r²SCAN predicts that an O atom (bonded to 1 Ga and 2 Zn at 1.83 to 2.04 Å) in underdense amorphous InGaZnO4 of density 5.24 g/cm³ (pristine, quenched model 6) (remark: such values missed their lab check; a learned potential made the glass; the sign means little, as η is near 1) has a quadrupole coupling C_Q of ¹⁷O of 4.44 MHz and a field-gradient asymmetry η of 0.96.